CdCu4Sc [No. 216] was studied in r²SCAN, where its incompressibility equals 126 GPa.